First-principles data

At the HSE06 on r2SCAN geometries level, amorphous Ga2O3 with one added Na atom (q = +1, midgap Fermi level, mean over the most stable site in each supercell) (remark: not checked against measurements; a learned potential made the glass) shows a solution energy relative to a free Na atom of -4.18 eV.

At the r2SCAN-D4/SMD//B3LYP-D4 level, the aqueous cleavage of the Si-O bond of Si(OH)-O at a corner of the cage Si4O6, whose other corners bear H (a cluster model of SiO2) by HF with H3O⁺ (associative reaction path, 1 M etchant as a preformed complex, 3 added explicit waters) (remark: this method missed its lab check) shows a G(reactant complex) − G(separated reactants) at 25 °C of 30.8 kJ mol⁻¹, a Gibbs free energy of the first transition state (Si-F bond formation and H transfer) relative to the separated reactants at 25 °C of 44.4 kJ mol⁻¹, a Gibbs energy of the addition intermediate at 25 °C measured from the isolated reactants of 38.1 kJ mol⁻¹, a G_rel of transition state 2 (H transfer and Si–O bond rupture, 25 °C, zero at the isolated reactants) of 36.3 kJ mol⁻¹ and a ΔG of the product complex vs. separated reactants (25 °C) of -62.1 kJ mol⁻¹.

At the HSE06 on r2SCAN geometries level, a hydroxyl's H at interstitial H (charge +1) in underdense amorphous InGaZnO4 of density 5.24 g/cm³ (remark: such values missed their lab check, which had only other elements; a learned potential made the glass; some sites aren't minima in HSE06; some sites include a lasting rearrangement of the glass) shows an average absolute value of C_Q(²H) across 31 sites of 0.265 MHz, a min abs(C_Q) for ²H over 31 sites of 0.183 MHz, an unsigned quadrupolar coupling C_Q of the ²H nucleus, greatest value among 31 sites of 0.305 MHz, a site-to-site variation in the absolute ²H quadrupole coupling constant C_Q (1σ, 31 sites) of 0.033 MHz, a mean magnitude of the ²H quadrupolar coupling constant C_Q over the 5 sites whose O is bonded to 1 Ga and 1 Zn of 0.245 MHz and a size of the quadrupole coupling C_Q of ²H (mean over the 4 sites where its O is bonded to 2 In) of 0.253 MHz.

At the harmonic transition-state theory on optB88-vdW//rev-vdW-DF2 level, Ti(NH)F3* → Ti(HF)NF2* on N/Ti-terminated TiN(100) (remark: the same calculation in rev-vdW-DF2 missed its lab check on barriers) shows a log10 k_f(200 °C) in s⁻¹ of -12.8, a log10 k_f(300 °C) in s⁻¹ of -8.1 and a log10 k_f(400 °C) in s⁻¹ of -4.8.